Simulation summary

When orthorhombic Mo2C(101)/hexagonal YSF(0001) is calculated with r2SCAN+rVV10 (remark: this method failed a lab check: work of separation), the work of separation (WoS) is 1.19 J/m^2.
When pyrochlore Gd2Sn2O7(110)/cubic ErNiSb(110) is calculated with r2SCAN+rVV10, the work of separation (WoS) is 1.83 J/m^2, the closest atomic contact across the interface is 2.10 angstrom and the interface dipole is -0.30 eV.
We ran r2SCAN+rVV10 on Al(111) on LaB6(111) (calcium hexaboride structure) and found that its interfacial cleavage energy is 1.38 J/m^2, its W_adh (upper limit 2 × metal surface energy) is 1.38 J/m^2, its θ_c is 70 deg and its interface distance d_int is 1.88 angstrom.
We ran r2SCAN+rVV10 on hexagonal Zr5Ge3(10-10)/tetragonal TiAl3(001) and found that its work of separation (WoS) is 3.40 J/m^2, its closest atomic contact across the interface is 2.71 angstrom and its work function difference (Zr5Ge3 minus TiAl3) is 0.05 eV.
When C2/c Cu6Sn5(110) on P63/mmc Sm(0001) is calculated with r2SCAN+rVV10, the work of separation (WoS) is 2.69 J/m^2, the closest atomic contact across the interface is 2.77 angstrom and the work function difference (Cu6Sn5 minus Sm) is 1.03 eV.
When cubic SiC2N4(100)/cubic CaO(100) is calculated with r2SCAN+rVV10, the work of separation (WoS) is 1.41 J/m^2, the closest atomic contact across the interface is 1.66 angstrom and the interface dipole is 4.06 eV.
We ran r2SCAN+rVV10 on hexagonal VP(10-10)/hexagonal Ti2InN(0001) and found that its work of separation (WoS) is 3.90 J/m^2, its closest atomic contact across the interface is 2.26 angstrom and its work function difference (VP minus Ti2InN) is 0.04 eV.
When face-centered cubic Pt(110)/cubic ZnS(110) is calculated with r2SCAN+rVV10 (remark: this method failed a lab check: work of separation), the work of separation (WoS) is 1.92 J/m^2.
When Cmc21 K2Se3(010) on P4/nmm SnO(001) is calculated with r2SCAN+rVV10, the work of separation (WoS) is 0.26 J/m^2, the closest atomic contact across the interface is 3.73 angstrom and the interface dipole is -0.81 eV.
When orthorhombic Pt3Ge2(100)/hexagonal SrAgP(0001) is calculated with r2SCAN+rVV10 (remark: this method failed a lab check: work of separation), the work of separation (WoS) is 1.98 J/m^2.
We ran r2SCAN+rVV10 on SiC(110) [F-43m]/tetragonal BaTe3(100) and found that its work of separation (WoS) is 0.99 J/m^2, its closest atomic contact across the interface is 2.22 angstrom and its interface dipole is 0.20 eV.
When K(110) in contact with VB(111) is calculated with r2SCAN+rVV10, the interfacial cleavage energy is 1.19 J/m^2, the W_adh (upper limit 2 × metal surface energy) is 0.26 J/m^2, the θ_c is 0 deg and the interface distance d_int is 2.44 angstrom.
When Fm-3m Co(111) on Cmce Ga(001) is calculated with r2SCAN+rVV10, the work of separation (WoS) is 2.97 J/m^2, the closest atomic contact across the interface is 2.45 angstrom and the work function difference (Co minus Ga) is 0.85 eV.
We ran r2SCAN+rVV10 on cubic SrPd2(100)/t-HfO2(001) (remark: this method failed a lab check: work of separation) and found that its work of separation (WoS) is 1.24 J/m^2.
We ran r2SCAN+rVV10 on cubic BaS(100)/anti-K2NiF4-type Ca4Bi2O(001) and found that its work of separation (WoS) is 1.02 J/m^2, its closest atomic contact across the interface is 2.86 angstrom and its interface dipole is -1.52 eV.
When tetragonal Nb4N5(001)/tetragonal HgCdTe2(100) [zincblende (110)] is calculated with r2SCAN+rVV10 (remark: this method failed a lab check: work of separation), the work of separation (WoS) is 0.61 J/m^2.